Computed values

Calculations on ZrW<sub>4</sub>Ti<sub>3</sub>Si<sub>8</sub> in Pm, #6 with DFT-LDA yield a calculated band gap of 0.0 eV.

With GGA-PBEsol, we obtain for ZrWNi in Imma (spins ferromagnetic) a calculated band gap of 0.0 eV.